DFT results

At the a mean-field microkinetic model on RPBE//rev-vdW-DF2 (worse than guessing on published processes) level, the Pt(CH2CHCH2)2/SiHCl3/H2 thermal ALD process for PtSi on Si-terminated PtSi(011) (b < a < c) (doses: 10 Pa for 2 s then 100 Pa for 10 s then 100 Pa for 10 s, with 5 s purges) (remark: this model missed its lab check; growth from the precursor alone may be false; the model has no sink for the precursor's carbon, so any that stays limits growth; saturation is unsure, as dense layers rebuild the surface; no growth of PtSi; that may be false, as this functional puts deposition too far uphill) shows a net Pt growth per cycle at 100 °C of 0.00 atoms/nm² and a net Si growth per cycle at 100 °C of 0.00 atoms/nm².